Calculated properties

Q: What does r²SCAN give for Li2Si (space group R-3m)?
A: The modulus of rigidity is 27 GPa and the Young's modulus of elasticity is 64 GPa.
In experiments on Li2Si (phase not stated), the Young's modulus is 68 GPa (approximate, read from a plot, nanoindentation).

Q: What does HSE06 give for zinc-blende GaSb (space group F-43m, #216)?
A: The theoretical Eg^dir is 0.88 eV.
Experimentally, GaSb (F-43m) has a band gap of 0.67 eV (zincblende, 300 K).